First-principles data

r²SCAN+rVV10 run on Ru(0001) (clean surface), reaction HfCp2Cl2 → Hf(C5H5)2Cl* + Cl* (HfCp2Cl2 = dichlorobis(cyclopentadienyl)hafnium) at a full inhibitor layer of (dimethylamino)trimethylsilane (bound by SiMe3(NMe2) → SiC5H14N* + ½ H2; 1.9 per nm²), in-plane cell area 1.57 nm² (remark: not checked against measurements; a product has no bond to the surface, and might desorb; other bonds change too; the inhibitors move aside, over an unknown barrier) finished: final-state energy with products adsorbed, relative to reactants at infinite separation = -0.25 eV
rev-vdW-DF2 run on MoO(C6H6)* → Mo(C6H6)* + O* on Mo(110) (remark: this method puts whole depositions too far uphill) finished: ΔE of reaction with adsorbates at infinite separation = -0.17 eV